## Ti3Sn3N8 (space group P-6)
PET-OMAD-S (machine-learned potential) results
C$_{11}$: 137.6 GPa
C$_{12}$: 115.0 GPa
C$_{13}$: 90.74 GPa
C$_{33}$: 248.6 GPa
C$_{44}$: -19.40 GPa

## AuGaSeTe (space group P3m1)
PBEsol results
cell volume per atom: 27.3 Å³/atom

## Ba$_2$O$_6$RuTa (space group Fm-3m), +2% uniaxial strain along [001]
PBEsol results
total magnetic moment per atom: 0.10 Bohr magnetons per atom

## PbS, two-dimensional crystal, on the lattice of SnS
GLLB-SC results
computed band gap: 2.39 eV

## Ir$_5$Rh (space group Pmm2)
r2SCAN results
cell volume per atom: 14.2 Å³/atom

## Au$_3$B$_2$C$_2$Mn (space group P-6m2), on the lattice of MnRh3B2C2
LDA results
nearest-neighbor distance averaged over all atoms: 1.934 Å
mean distance between the gold site and the 6 closest atoms: 2.186 Å

## NbO$_8$Ti$_3$ (space group P6$_3$mc)
PBE results
remark: doubtful
N(E) within ~0.4 eV of E$_F$: 0.323 states/eV per atom

## MoSeTe (space group P-6m2), -4.5% biaxial strain in the (0001) plane
rVV10 results
lowest optical phonon frequency at Γ (imaginary shown as negative): 24.01 cm-1